First-principles data

## orthorhombic Co1 Mo1 P1 (Pnma)
r²SCAN results
net moment: 0.05 μB/atom

## orthorhombic ordered K0.5Na0.5F (Pnma)
r²SCAN results
net moment: 0.00 μB/atom

## LaPt2SnSi (P4/nmm)
r²SCAN results
net moment: 0.00 μB/atom

## triclinic Au2 Cl6 Cu1 Lu1 (P-1)
r²SCAN results
net moment: 0.00 μB/atom

## Sc2NiB2 (Immm)
r²SCAN results
net moment: 0.00 μB/atom

## monoclinic Cs1 Pd1 Pt1 Se3 (C2/m)
r2SCAN+rVV10 results
net moment: 0.00 μB/atom

## cubic Co1 Cs2 F6 K1 (Fm-3m)
r2SCAN+rVV10 results
net moment: 0.00 μB/atom

## triclinic C1 Cl4 S3 (P-1)
r2SCAN+D4 results
net moment: 0.00 μB/atom